DFT results

Ta8Pd(100) slab (I4/mmm), thickness t = 14.4 Å by DFT-LDA -> density of states within about 0.2 eV of the Fermi level 0.994 states/eV per atom
ScMnGe(001) slab (I4/mmm), thickness t = 6.7 Å by DFT-LDA -> magnetic moment 0.44 μB per atom
TaRhCo4 (F-43m), Hf(Ta), 1 of 4 replaced by HSE06 hybrid DFT (remark: doubtful: the cells may be in different spin or electronic states, so their differences needn't come from the stated change) -> substitution energy -0.79 eV
Sr2NH (P-3m1) by DFT (PBEsol) -> bulk modulus 41 GPa
wurtz-stannite Cu2HgSiS4, Au(Si), 1 of 4 replaced by DFT-LDA (remark: doubtful: it includes the strain energy of another functional's geometry) -> substitution energy 3.29 eV
BaGa3Si (I4mm), neutral Si(Ga) (4-fold site), 45-atom supercell by BEEF-vdW -> density of states within about 0.4 eV of the Fermi level 0.302 states/eV per atom
Ni2Zn2Ge (P-3m1) by DFT (PBEsol) -> lowest optical phonon at the zone centre (negative if imaginary) 122.9 cm⁻¹
Ba2CuGe2O7 (P-421m), N(O) (next to 2 Ge), 1 of 28 replaced by r2SCAN meta-GGA -> net spin moment of the cell 5 μB, largest spin moment on one atom 0.712 μB